Calculated properties

r2SCAN run on Ta4Sn (R-3m) finished: mean atomic volume = 18.6 A^3/atom
r2SCAN run on Ti5MoAl2 (Amm2) finished: max. atomic moment = 1.00 μB, magnetization = 0.00 T, magnitude of the spin polarization at the Fermi level = 0.00 %, energy advantage of parallel spin alignment over the best alternative arrangement = -40.6 meV per magnetic atom
r2SCAN run on MgVO2 (R-3m) finished: stabilisation energy of spiral magnetic order with respect to the lowest-energy collinear order = 1.2 meV per magnetic atom, twist rate of the spin spiral = 404 ° per nm, modulation period of the spiral spin structure = 9 Å, angular deviation δθ from collinearity for the nearest twisted spin pair in the magnetic spiral = 60 deg
r2SCAN run on Ba2HfIrO6 (P-3m1) finished: max. atomic moment = 0.50 μB, magnetization = 0.08 T, magnitude of the spin polarization at the Fermi level = 100 %, energy advantage of parallel spin alignment over the best alternative arrangement = 14 meV per magnetic atom
r2SCAN run on YCoC (P42/mmc) finished: B_0 = 136 GPa
r2SCAN run on MoN2 (P-6m2) finished: calculated electronic band gap = 1.02 eV
G0W0 with spin-orbit coupling run on K2PtAs2 (Cmcm) finished: calculated electronic band gap = 0.94 eV
r2SCAN run on CrGe2O6 (Fdd2) (remark: the magnetic order is undecided) finished: magnetic moment = 0.22 μ_B/atom
r2SCAN run on SrTeF6 (P21/c) finished: heat of formation = -3.01 eV/atom
r2SCAN run on Mn5AgGe4 (P21/m) finished: mass density = 6.84 g/cc, formation energy with respect to competing phases = 141 meV per atom, E_coh per atom = 3.47 eV/atom, N(E_F) = 0.45 per eV per atom
r2SCAN run on Zn2Ru2O5 (P1) finished: mass density = 6.72 g/cc, formation energy with respect to competing phases = 90 meV per atom, E_coh per atom = 4.54 eV/atom, N(E_F) = 0.25 per eV per atom
r2SCAN run on Zr3Cd2B4 (R-3m) finished: mean atomic volume = 14.2 A^3/atom
r2SCAN+U run on NiScO2 (R-3m) finished: B_0 = 148 GPa
r2SCAN+U run on Fe3O2F5 (P21/c) finished: B_0 = 99 GPa
r2SCAN run on Ti4MnAl3 (P4/mmm) finished: heat of formation = -0.36 eV/atom
r2SCAN+U run on Ag2CoAlF7 (C2/c) finished: mean atomic volume = 12.6 A^3/atom
HSE06 run on ScInS2 (P63/mmc) finished: calculated electronic band gap = 0.92 eV
r2SCAN run on CaZnHf2N4 (P3m1) finished: heat of formation = -1.49 eV/atom
r2SCAN run on Mn2SiO5 (I41/a) finished: mean atomic volume = 11.0 A^3/atom
r2SCAN run on Au3IrOF4 (P-1) finished: heat of formation = -0.94 eV/atom
r2SCAN run on TiV3N4 (P63/mmc) finished: mean atomic volume = 8.8 A^3/atom
r2SCAN+rVV10 run on SbSeS5 (P1) finished: calculated electronic band gap = 1.78 eV
r2SCAN run on LaSc3O6 (P63/mmc) finished: mass density = 4.84 g/cc, formation energy with respect to competing phases = 293 meV per atom, E_coh per atom = 6.86 eV/atom
PET-MAD, harmonic, on a structure that the potential relaxed and DFT didn't run on Mg3WP4 (P-3) finished: frequency of the softest zone-centre optic mode with a machine-learning interatomic potential (negative when imaginary) = 25 1/cm, highest Γ-point phonon frequency without LO-TO splitting (machine-learning potential) = 554 1/cm, phonon ω_min over cell-doubling q (ML potential, < 0 if imaginary) = 10 1/cm, largest imaginary phonon frequency from a machine-learning potential (given as negative, 0 if none) = 0 1/cm, highest phonon frequency from a machine-learned interatomic potential = 554 1/cm, ⟨ω_ph⟩ (ML potential) = 248 1/cm
r2SCAN run on Ba3RhSe5 (P-1) finished: heat of formation = -1.71 eV/atom
r2SCAN run on Mn3Ir7Al6 (P4mm) finished: max. atomic moment = 3.74 μB, magnetization = 0.00 T, magnitude of the spin polarization at the Fermi level = 0.00 %, energy advantage of parallel spin alignment over the best alternative arrangement = -105 meV per magnetic atom
r2SCAN run on (001) TiNbMn4Sb2 surface (P4/mmm) finished: specific surface energy = 1.18 J/m2
r2SCAN+rVV10 run on ZnGaSe2 (Pm) finished: mean atomic volume = 24.9 A^3/atom
r2SCAN run on SrMgFe2 (I4/mmm) finished: heat of formation = 0.14 eV/atom
r2SCAN run on Tm3ScV4Ge4 (P4mm) finished: mass density = 7.55 g/cc, formation energy with respect to competing phases = 4 meV per atom, N(E_F) = 0.34 per eV per atom
r2SCAN run on Ta3N4 (Pnma) finished: formation energy with respect to competing phases = -8 meV per atom, N(E_F) = 0.22 per eV per atom
r2SCAN run on wurtzite ZnO (P63mc) finished: shear modulus μ = 42 GPa, elastic modulus = 115 GPa; vs experiment: shear modulus = 44.2 GPa (zincite, polycrystal, 298 K, 99% dense, ultrasonic interferometry), Young's modulus = 123.5 GPa (bulk reference value, conventional grain size)